{"compound": "Ti2PtAl5", "space_group": "No. 65", "method": "r²SCAN", "electronic DOS in a window of about ±0.2 eV centered on the Fermi energy [states/eV per atom]": 0.363}
{"compound": "Sc2CrAuC", "space_group": "No. 123", "system": "at p = 4 GPa", "method": "GGA-PBEsol", "electronic DOS in a window of about ±0.2 eV centered on the Fermi energy [states/eV per atom]": 0.665, "spin polarization near E_F [%]": -1.66, "highest spin magnetic moment among all atomic sites [μB]": 1.333}
{"compound": "Ti5Mo", "space_group": "No. 123", "method": "r²SCAN-L", "electronic DOS in a window of about ±0.2 eV centered on the Fermi energy [states/eV per atom]": 1.928}
{"compound": "MgZrAg", "space_group": "No. 129", "method": "HSE", "electronic DOS in a window of about ±0.2 eV centered on the Fermi energy [states/eV per atom]": 0.280}
{"compound": "Sc2MnNi2Sn", "space_group": "No. 164", "system": "cell parameters taken from Sc2MnRu2Sn", "method": "v2-sregTM", "electronic DOS in a window of about ±0.2 eV centered on the Fermi energy [states/eV per atom]": 0.670, "spin polarization near E_F [%]": -8.90, "highest spin magnetic moment among all atomic sites [μB]": 3.686}
{"compound": "LaPt2Al2", "space_group": "P4/mmm", "method": "HSE", "electronic DOS in a window of about ±0.2 eV centered on the Fermi energy [states/eV per atom]": 0.529}
{"compound": "Ba2Ag", "space_group": "No. 139", "method": "HISS", "electronic DOS in a window of about ±0.2 eV centered on the Fermi energy [states/eV per atom]": 0.940, "avg. Fermi velocity v_F [10⁵ m/s]": 4.238}
{"compound": "LaRu2GeP", "space_group": "No. 107", "system": "+1% isotropic strain within the (001) plane", "method": "r²SCAN", "electronic DOS in a window of about ±0.2 eV centered on the Fermi energy [states/eV per atom]": 0.409, "total energy per atom referenced to zero strain [meV/atom]": 3.300, "mean in-plane normal stress in the tension-positive convention [GPa]": 2.987}
{"compound": "LaGaZn", "space_group": "No. 12", "system": "cell parameters taken from LaGaAl", "method": "r²SCAN", "electronic DOS in a window of about ±0.2 eV centered on the Fermi energy [states/eV per atom]": 0.604, "direction-averaged Drude plasma frequency [eV]": 3.566, "ρ_0λ averaged over transport directions [10⁻¹⁶ Ω m²]": 18.15}
{"compound": "TiNbWAl", "space_group": "P4mm", "method": "HSE", "electronic DOS in a window of about ±0.2 eV centered on the Fermi energy [states/eV per atom]": 0.388, "avg. Fermi velocity v_F [10⁵ m/s]": 3.026}
{"compound": "Rh2In3", "space_group": "No. 164", "system": "at p = 16 GPa", "method": "HSE", "electronic DOS in a window of about ±0.2 eV centered on the Fermi energy [states/eV per atom]": 0.473}
{"compound": "Heusler TiPd2In", "method": "LAK", "electronic DOS in a window of about ±0.2 eV centered on the Fermi energy [states/eV per atom]": 0.826, "avg. Fermi velocity v_F [10⁵ m/s]": 3.300}